Calculated properties

* CuNiF5(001) (No. 2), terminated by a half layer of NiF, with F beneath: r²SCAN specific surface energy 0.89 J m⁻²
* Y3FeGa3Ge2(10-10) (No. 189), Y-terminated, with Ge beneath: r²SCAN specific surface energy 1.21 J m⁻²